Formula & Symmetry & System & Method & Remark & Result \\
\hline
monoclinic hafnia & - & $\mathrm{Si_{Hf}}$-$\mathrm{Si_{Hf}}$ complex, total spin moment of 0 μB in the -2 charge state and 1 μB in the -3 charge state, with a metastable structure in the -2 charge state & HISS & a lower electronic state was found; one charge is never the lowest (negative U); the pair isn't bound at some charges; from an extrapolated curve; such values missed their lab check & relaxation energy in charge state -3, from the equilibrium geometry of charge state -2 3.37 eV \\
monoclinic zirconium dioxide & P2$_1$/c & $\mathrm{N_{O}}$, O site with 3 Zr ligands, mean bond length 2.09 Å, net spin moment 0 μB when the charge is +3 and 1 μB when it is +2, metastable geometry at charge +3 & DD-r²SCAN & one charge is never the lowest (negative U); a lower electronic state was found; such values missed their lab check & relaxation energy in charge state +3, from the equilibrium geometry of charge state +2 1.26 eV; HR factor, q = +3, starting at the q = +2 geometry 29; energy of the effective phonon mode at charge +3, 1D configuration coordinate for the +3/+2 transition 38 meV; relaxation energy in charge state +2, from the equilibrium geometry of charge state +3 1.48 eV; HR factor, q = +2, starting at the q = +3 geometry 32; energy of the effective phonon mode at charge +2, 1D configuration coordinate for the +3/+2 transition 42 meV \\
silicon (Si) & - & $\mathrm{B_{Si}}$-$\mathrm{Cr_{i}}$ complex, N↑ − N↓ equivalent to 4 μB at q = +1 and 5 μB at q = 0 & r²SCAN & one charge would lose its carrier to a band; such values missed their lab check & relaxation energy in charge state +1, from the equilibrium geometry of charge state 0 0.02 eV; HR factor, q = +1, starting at the q = 0 geometry 0.92; energy of the effective phonon mode at charge +1, 1D configuration coordinate for the +1/0 transition 24 meV; relaxation energy in charge state 0, from the equilibrium geometry of charge state +1 0.02 eV; HR factor, q = 0, starting at the q = +1 geometry 0.97; energy of the effective phonon mode at charge 0, 1D configuration coordinate for the +1/0 transition 24 meV \\
wurtzite ZnO & P63mc & Au on Zn's site, net spin 1 μB at charge +2 and 0 μB at charge +1 & HSE06 & such values missed their lab check & relaxation energy in charge state +2, from the equilibrium geometry of charge state +1 0.58 eV; HR factor, q = +2, starting at the q = +1 geometry 18; energy of the effective phonon mode at charge +2, 1D configuration coordinate for the +2/+1 transition 25 meV; relaxation energy in charge state +1, from the equilibrium geometry of charge state +2 0.67 eV; HR factor, q = +1, starting at the q = +2 geometry 20; energy of the effective phonon mode at charge +1, 1D configuration coordinate for the +2/+1 transition 28 meV \\
4H-silicon carbide & - & $\mathrm{Ti_{Si}}$-$\mathrm{H_{i}}$ complex, Si_k site, net magnetic moment 0 μB when the charge is +1 and 1 μB when it is 0 & HSE06 & one charge is never the lowest (negative U); such values missed their lab check & relaxation energy in charge state +1, from the equilibrium geometry of charge state 0 0.68 eV; HR factor, q = +1, starting at the q = 0 geometry 17; energy of the effective phonon mode at charge +1, 1D configuration coordinate for the +1/0 transition 36 meV; relaxation energy in charge state 0, from the equilibrium geometry of charge state +1 0.62 eV; HR factor, q = 0, starting at the q = +1 geometry 19; energy of the effective phonon mode at charge 0, 1D configuration coordinate for the +1/0 transition 29 meV \\
germanium (Ge) & - & $\mathrm{Ag_{Ge}}$ & r²SCAN with HSE06 band edges & an unsure finite-size correction; unreliable, as a larger cell changes the relaxation energy greatly; this method missed its lab check on levels & E$_{rel}$ (e⁻ capture at q = 0) 0.14 eV \\
zinc-blende boron arsenide & - & $\mathrm{Ar_{i}}$ & DD-RSH-CAM & the carriers may be the host's own; a lower state may be missing; not converged with the cell's size; unreliable, as a larger cell changes the relaxation energy greatly; this method missed its lab check on levels & E$_{rel}$ (e⁻ capture at q = +1) 0.23 eV; average phonon energy for electron capture in charge state +1 45 meV \\
hexagonal lanthana & P$\bar{3}$m1 & $\mathrm{Cu_{La}}$, N↑ − N↓ equivalent to 1 μB at q = +1 and 0 μB at q = 0 & HISS & it has rearranged away from the named sites; the same atoms are lower as another defect; such values missed their lab check & relaxation energy in charge state +1, from the equilibrium geometry of charge state 0 1.13 eV; HR factor, q = +1, starting at the q = 0 geometry 42; energy of the effective phonon mode at charge +1, 1D configuration coordinate for the +1/0 transition 22 meV; relaxation energy in charge state 0, from the equilibrium geometry of charge state +1 1.25 eV; HR factor, q = 0, starting at the q = +1 geometry 43; energy of the effective phonon mode at charge 0, 1D configuration coordinate for the +1/0 transition 25 meV \\